Computed values

Sr3MnN4 (No. 1) by r2SCAN meta-GGA -> energy of formation -0.8 eV per atom
BaAg2Se2 (No. 15) by r²SCAN+rVV10 -> energy of formation -1.0 eV per atom